Computed values

[HSE06-D3(BJ)//r²SCAN+rVV10] H-terminated Si(111) (one H per surface Si atom), etch step (*Si)GeH3 + H(g) → *Si• + GeH4(g) (H• breaking the last Ge-Si back bond, from the Ge side), supercell cross-section 1.15 nm² (remark: its k-points omit Γ, so the gap may be too wide): calculated electronic band gap of the thin slab prior to the step, with surface states included = 1.85 eV, vacuum-aligned HOMO level of the starting slab = -5.29 eV, E_LUMO (slab, before reaction, vs. vacuum) = -3.43 eV, calculated thin-slab band gap including surface states after the reaction step and removal of any gaseous product = 1.50 eV, highest occupied energy level of the slab relative to vacuum after the reaction step and removal of any gaseous product = -5.30 eV, position of the slab's lowest empty electronic level after the step and loss of any gaseous product (vacuum level set to zero) = -3.79 eV